Formula  Symmetry  Case  Functional  Remark  Mean transverse strain [%]
In3Al2BN6  P31m  +1% uniaxial strain along [0001]  DFT (PBE)  -  -0.253
Mn2FeZnC  P4/mmm  -0.8% uniaxial strain along [001]  DFT (PBE)  -  0.249
MoVS4  P-6m2, No. 187  +1% uniaxial strain along [1-100]  PBE+D3(BJ)  -  -0.179
HfSnSi2O8  I-4m2, No. 119  -0.5% uniaxial strain along [001]  DFT (PBEsol)  -  0.162
GaAlNP  P3m1, No. 156  +2% uniaxial strain along [0001]  DFT (PBEsol)  -  -0.395
Y6CoBr10  P-1  -3% uniaxial strain along [100]  DFT (PBEsol)  doubtful: the cells may differ in a second way, such as a distortion that only some of them made, so their differences needn't come from the stated change  0.691
CaGaAl2As  P3m1, No. 156  -1% uniaxial strain along [0001]  DFT (PBE)  -  0.222
GeY2S4  I-4m2  +0.75% uniaxial strain along [001]  DFT (PBE)  -  -0.084
Ta4WC5  I4/m, No. 87  +3% uniaxial strain along [001]  DFT (PBE)  -  -0.548
Ga6AlP2As5  R3m, No. 160  +1% uniaxial strain along [0001]  r2SCAN meta-GGA  -  -0.172
CoPd  R-3m  +0.75% uniaxial strain along [0001]  DFT (PBE)  -  -0.171
Mo2Se3Te  P3m1, No. 156  -1% uniaxial strain along [11-20]  PBE+D3(BJ)  -  0.185
Al2AsP  P-4m2, No. 115  -3% uniaxial strain along [001]  DFT-LDA  -  1.047
AlBNP  P-6m2, No. 187  +1% uniaxial strain along [11-20]  PBE+D3(BJ)  -  -0.194
MnSe  P63/mmc  -0.5% uniaxial strain along [0001]  DFT (PBEsol)  -  0.152
WMoSSe3  P3m1, No. 156  +1% uniaxial strain along [11-20]  PBE+D3(BJ)  -  -0.182
Mg5In  P-62m, No. 189  -1.5% uniaxial strain along [0001]  DFT (PBE)  -  0.459
EuCo2Al9  P6/mmm  +4.5% uniaxial strain along [1-100]  DFT (PBE)  -  -1.059
Mg2Zn3O5  I-4m2, No. 119  -1.5% uniaxial strain along [001]  DFT (PBEsol)  -  0.639
HfSiC2  P63mc  +1.5% uniaxial strain along [11-20]  DFT (PBEsol)  -  -0.431
AuAg3In4  P3m1, No. 156  +1.6% uniaxial strain along [0001]  DFT (PBEsol)  -  -0.734
CaCo4O8  R-3m, No. 166  +2% uniaxial strain along [0001]  DFT (PBEsol)  -  -0.208
Sn5STe4  I4/mmm  -0.75% uniaxial strain along [001]  DFT (PBE)  -  0.048
w-BN  P63mc, No. 186  +1% uniaxial strain along [0001]  DFT (PBEsol)  -  -0.055
Mg2GeO4  P-3m1, No. 164  +0.8% uniaxial strain along [11-20]  r2SCAN meta-GGA  -  -0.203
AgCuSe  P4/nmm, No. 129  +1% uniaxial strain along [110]  DFT (PBEsol)  -  -0.435
BaNi2PAs  P4mm, No. 99  -1.6% uniaxial strain along [110]  DFT (PBE)  -  0.636
Mn2ZnAl  P4/mmm  +0.8% uniaxial strain along [001]  DFT (PBEsol)  -  -0.272
Pb2HfNbO6  P4/mmm, No. 123  -0.5% uniaxial strain along [001]  DFT (PBEsol)  -  0.125
LaCuOS  P4/nmm  +3% uniaxial strain along [110]  DFT (PBEsol)  -  -0.982
In3GaSe4  P3m1, No. 156  -2% uniaxial strain along [11-20]  PBE+D3(BJ)  -  0.477
FeF2  P42/mnm, No. 136  -2% uniaxial strain along [110]  DFT (PBEsol)  not the ground state  0.860